Computed values

RPBE//r2SCAN+rVV10 run on HF-treated MoO3(010) (alpha phase, bare before treatment, 7.0 molecules adsorbed per nm²), 1.29 nm² surface cell (remark: a rebuilt layer, which a real surface needn't reach; the slab may be too thin) finished: change in the vacuum level from the unmodified surface, with potentials aligned deep in the slab = -0.51 eV
r2SCAN+rVV10//rev-vdW-DF2 run on loss of one Cl atom from adsorbed BH2Cl to the Co(0001) surface, leaving BH2* and Cl* (remark: not checked against measurements) finished: reaction energy for separately adsorbed reactants and products = -0.27 eV
RPBE//rev-vdW-DF2 run on reaction RuO(dmbd)* → RuO* + dmbd* on Ru(0001), dmbd: 2,3-dimethylbutadiene (remark: the barrier may be too low, as DFT didn't follow the whole path; DFT didn't follow the whole path; an earlier saddle may be higher) finished: activation barrier relative to the adsorbed reactant = 1.47 eV
LAK + Boltzmann transport with a constant mean free path run on Li2IrIn (F-43m, #216), r2SCAN lattice parameters and atomic positions (remark: not checked against measurements) finished: three-axis average of the transverse orbital MR at a field-mean free path product of 100 T nm = 0.55 %, three-axis average of the transverse orbital MR at a field-mean free path product of 1000 T nm = 20 %, orbital Δρ∥/ρ0 averaged over three axes at Bℓ = 100 T·nm = 0.23 %, orbital Δρ∥/ρ0 averaged over three axes at Bℓ = 1000 T·nm = 5.3 %
r²SCAN run on amorphous indium gallium zinc oxide with an atomic ratio of In:Ga:Zn = 1:1:4, O atom (bonded to 1 Ga and 2 Zn; 3.31 Å from the defect) at interstitial H (charge -1; as H on metal; nearest metals Zn at 1.6 Å, Zn at 2.0 Å, Zn at 2.5 Å, Zn at 2.7 Å and Zn at 3.1 Å) (remark: not checked against measurements; a learned potential made the glass; usually not the lowest form at this charge; without the cell's charged background, about 0.2 eV higher per unit of positive charge; with the core hole its sign may differ) finished: initial-state oxygen 1s core-electron binding energy minus its mean value in the film without defects = -0.60 eV, O 1s binding energy shift in the initial-state approximation, relative to the same atom without the defect = -0.01 eV
scalar-relativistic MP2 run on isolated neutral O–Ti diatomic system, lowest-energy state found, classical scattering from the repulsive branch, as a function of c.m. collision energy (remark: not checked against measurements) finished: momentum-transfer cross section at 100 eV = 1.98 Å², momentum-transfer cross section at 300 eV = 1.19 Å², momentum-transfer cross section at 1000 eV = 0.572 Å², momentum-transfer cross section at 3000 eV = 0.233 Å²
r²SCAN run on O vacancy with 2 added H atoms near the amorphous Al2O3/amorphous InGaZn4O7 interface, 0.1 Å into the a-Al2O3 from interface 1 (remark: one site in one model; a nearby site is lower; a lower state of another sort isn't counted; a lower structure may be missing; the passivant doesn't stay bonded at the defect; not checked against measurements) finished: E_bind(2 H) referenced to free atoms, positive for binding, at EF = EV of a-InGaZn4O7 = 7.09 eV, total binding energy with respect to 2 isolated H atoms (positive = stable), Fermi level at the middle of the a-InGaZn4O7 band gap = 5.77 eV
GGA-PBEsol run on La-doped wurtzite GaN with La on 33.3% of cation sites, film orientation (0001), biaxial strain +1%, one Ga32La16N48 SQS, switching path: uniform, via layered hexagonal (remark: the same calculation in r2SCAN+rVV10 missed its lab check; real films switch at far lower fields) finished: forward-switching intrinsic Ec, from the steepest gradient of the energy–polarization path = 33.3 MV/cm, intrinsic coercive field from the maximum slope of the switching path, backward = 28.0 MV/cm
transition-state theory on ωB97M-V//r2SCAN+rVV10 run on amorphous SiO2 with 4.1 OH per nm², tetrakis(dimethylamido)hafnium adsorbed on a full inhibitor layer of butanoic acid (bound by nPrCOOH + OH* → C4H7O2* + H2O; 3.4 per nm²), less one molecule per cell,, 1.45 nm² cell, gas at 10 Pa (remark: not checked against measurements; one patch of a glass that a learned potential made; the slab has a lower form; with estimated vibrations) finished: common logarithm of the fraction of sites occupied by the intact molecule at equilibrium at 250 °C, disregarding reactions = -8.8
HSE06 on r2SCAN geometries run on amorphous In-Ga-O with In:Ga = 1:5, O atom (neighbours Ga at 1.84 Å (which has 5 O), Ga at 1.88 Å (5 O), Ga at 1.95 Å (4 O); 2.47 Å from the defect) at an O vacancy holding one H (charge -1; as H on metal; the missing O was bonded to 3 Ga; nearest metals Ga at 2.1 Å, Ga at 2.2 Å, Ga at 2.3 Å, Ga at 3.1 Å and Ga at 3.7 Å) (remark: such values missed their lab check; a learned potential made the glass; metals trap two of the electrons, and in HSE06 such forms are almost never as stable as charge +1; includes a lasting rearrangement of the glass) finished: ¹⁷O QCC (C_Q) = 6.23 MHz, EFG asymmetry parameter η = 0.16
rev-vdW-DF2 on r2SCAN+rVV10 geometries run on Hf2Si2O5N2 glass, reaction Hf-N + NH3 → Hf-NH2 + H-N of one molecule with one Hf-N bond, for a representative 2 Å Hf–N bond, attacked Hf coordinated by 5 O and 1 N, leaving N by 2 Si and 1 Hf at 100° and 139° to the bond (remark: the same calculation in r2SCAN+rVV10 missed its lab check on reaction energies; a learned potential made the glass; other bonds change too; the search is unsure in glasses with a metal; the attacked bond doesn't fully break) finished: reaction energy relative to the gas-phase molecule and the pristine glass (negative = exothermic) = 0.44 eV
transition-state theory on r2SCAN+rVV10 (no better than guessing on published processes) run on pristine W(110) compared to a-InGaZnO4 with a surface OH density of 6.9 per nm², initial uptake of tetrakis(dimethylamido)hafnium with no inhibitor, partial pressure of the precursor: 10 Pa (remark: this method missed its lab check on sticking probabilities; first steps on ideal surfaces, not a film's selectivity; one patch of a glass that a learned potential made; the slab has a lower form; this approach missed its lab check on selectivity; uptake on InGaZnO4 may be too high; uptake on W(110) may be too high) finished: log10 of the uptake rate ratio of W(110) to InGaZnO4 at 150 °C = 0.0, log10 of the uptake rate ratio of W(110) to InGaZnO4 at 250 °C = 0.0, log10 of the uptake rate ratio of W(110) to InGaZnO4 at 350 °C = 0.0
optB88-vdW//rev-vdW-DF2 run on reaction [RuCl2(CO)3]2(g) + 10 SiH3Cl(g) → Ru2Si3(s) + 7 SiCl2(g) + 6 CO(g) + 15 H2(g) (remark: this method missed its lab check, putting depositions too far uphill) finished: ZPE-uncorrected reaction energy (electronic energies only) = 9.52 eV, Gibbs free energy of reaction at 200 °C and 1 bar partial pressure of each gas = -2.24 eV, Gibbs free energy of reaction at 300 °C and 1 bar partial pressure of each gas = -4.43 eV, Gibbs free energy of reaction at 400 °C and 1 bar partial pressure of each gas = -6.62 eV
rev-vdW-DF2 run on Mo(CO)3 adsorbed on Si-terminated Mo3Si(110) finished: shortest Mo-Si distance (adsorbate Mo, surface Si) = 2.61 Å, minimum Mo-Mo bond length between adsorbate and surface = 2.70 Å, molybdenum–carbon bond length in the adsorbate = 2.01 Å, carbon–oxygen bond length in the adsorbate = 1.16 Å
HISS run on self-trapped holes (a peroxide at charge +2) in amorphous Ga-Zn oxide (Ga:Zn = 1:1), on atoms within a few Å of an O site at the top of the valence band, originally bonded to Zn at 1.89 Å, Zn at 1.90 Å, Zn at 1.91 Å (remark: a learned potential made the glass; not checked against measurements, and a related check on crystals missed; one site in one model) finished: transition level ε(2+/0) measured down from the CBM = 2.86 eV, transition level ε(2+/0) measured from the VBM = 0.90 eV
transition-state theory with Eckart tunneling on r2SCAN-D4//ωB97X-D3(BJ) run on homogeneous gas-phase ligand metathesis TaBr5 + SiH3N(CH3)2 → Ta(N(CH3)2)Br4 + SiH3Br (remark: not checked against measurements) finished: log₁₀ of the second-order rate constant (cm³ molecule⁻¹ s⁻¹) in the infinite-pressure limit at 100 °C = -21.3, log₁₀ of the second-order rate constant (cm³ molecule⁻¹ s⁻¹) in the infinite-pressure limit at 200 °C = -20.3, log₁₀ of the second-order rate constant (cm³ molecule⁻¹ s⁻¹) in the infinite-pressure limit at 300 °C = -19.6, log₁₀ of the second-order rate constant (cm³ molecule⁻¹ s⁻¹) in the infinite-pressure limit at 400 °C = -19.1
ωB97M-V on a saddle from the learned potential OrbMol-v2 run on gas-phase ligand exchange MoO2Br2 + Al(N(CH3)2)3 → MoO2(N(CH3)2)Br + Al(N(CH3)2)2Br (remark: not checked against measurements; DFT didn't confirm this saddle) finished: Eel(TS) − Eel(separated reactants) for singlet step 2 of 2 = -109.8 kJ/mol
r2SCAN-D4//ωB97X-D3(BJ) run on dissociative electron ionisation of an isolated SbBr molecule into Sb⁺, neutral Br and 2 outgoing electrons (remark: not checked against measurements; an atom's spin-orbit lowering may be too small) finished: thermodynamic energy threshold E_thr at 0 K = 11.63 eV
HSE run on monoclinic HfO2 (P21/c), interstitial W, charge -3, spin 1/2, about C1 symmetry, nucleus: O with 3 Hf at 2.01 to 2.15 Å, 3.14 Å from the atom with the most spin (remark: this charge is never the stable one) finished: ¹⁷O hyperfine coupling (Axx + Ayy + Azz)/3 = -18.0 MHz, ¹⁷O anisotropic hfi parameter (A∥ − a)/2 = -5.32 MHz, quadrupolar coupling constant χ of oxygen-17 = 1.32 MHz, EFG asymmetry parameter η = 0.69, integrated spin magnetization in the atom's Voronoi volume = 0.051 electrons, PAW-sphere s spin population of the atom = 0.002 electrons
LDA run on polar orthorhombic (Pca21) HfO2 with Al on 6.25% of the cation sites and compensating vacancies on 1.56% of the O sites, (111) film at +1% biaxial strain, one quasi-random Hf30Al2O63 cell, uniform polarization reversal with the polar and spacer layers swapping roles (remark: the same calculation in r2SCAN+rVV10 missed its lab check; real films switch at far lower fields) finished: forward-switching intrinsic Ec, from the steepest gradient of the energy–polarization path = 15.8 MV/cm, intrinsic coercive field from the maximum slope of the switching path, backward = 11.7 MV/cm
LC-ωPBE-D3(BJ)/SMD//B3LYP-D4 run on SiF3–CH3 + F⁻(aq) (Si–C cleavage, low-k OSG cluster model), no further explicit waters, etchant at 1 mol/L, associative path (remark: this method missed its lab check; no saddle was found, so a constrained structure stands in for it; with so few waters the separated reactants lie too high, so the etchant seems too reactive) finished: Gibbs energy of the second transition state relative to the separated reactants (Si-C breaks, 25 °C) = 186.7 kJ/mol
r2SCAN+rVV10 run on substitutional NO on the S site in a freestanding 2H-MoS2 monolayer (remark: the same atoms are lower as another defect; such values missed their lab check) finished: transition level ε(+/0) measured from the VBM = -0.16 eV, transition level ε(+/0) measured down from the CBM = 1.93 eV, position of the +1/0 defect transition level relative to E_vac = -6.32 eV, transition level ε(0/-) measured from the VBM = 0.97 eV, transition level ε(0/-) measured down from the CBM = 0.80 eV, position of the 0/-1 defect transition level relative to E_vac = -5.19 eV
HSE06 on r2SCAN+rVV10 geometries run on Gd-substituted polar orthorhombic ZrO2 with Gd on 6.25% of cation sites and 1.56% of the O sites vacant to compensate it, (111) film, in-plane biaxial strain +1%, a single quasi-random Zr30Gd2O63 configuration, best (lowest) unconstrained path found for reversing P in 32 f.u. (remark: not checked against measurements) finished: activation barrier for ferroelectric switching = 10.3 meV per formula unit
LAK on r2SCAN geometries run on amorphous indium gallium zinc oxide with an atomic ratio of In:Ga:Zn = 1:4:1, O atom (neighbours Ga at 1.94 Å (which has 5 O), Ga at 2.00 Å (4 O), Zn at 2.02 Å (5 O), Zn at 2.06 Å (5 O); 2.85 Å from the defect) at an O vacancy (charge +1; the missing O was bonded to 3 Ga; nearest metals Ga at 1.8 Å, Ga at 2.0 Å, Ga at 2.2 Å, Ga at 3.1 Å and Zn at 3.1 Å) (remark: a learned potential made the glass; it may ionize in a larger cell; this form is never the stable one in HSE06) finished: integrated s spin density within the atom's PAW sphere = 0.012 electrons, p component of the local spin magnetization in the PAW sphere = 0.044 electrons